MgZnZr₆O₂ (space group No. 225) by PBEsol+U => transverse sound velocity vt of the polycrystalline aggregate 1.949 km s⁻¹, Debye temperature from elastic constants 254.5 K
CoNi₂Cu₃Sn₆ (space group No. 148) by MACE-MPA-0 (machine-learned potential) => transverse sound velocity vt of the polycrystalline aggregate 2.104 km s⁻¹, Debye temperature from elastic constants 266.4 K